rhombohedral TiV₂NiSi₂ (R3̄m) | SevenNet-l3i5 (machine-learned potential) | lowest optical phonon at the zone centre (negative if imaginary): 153.4 cm⁻¹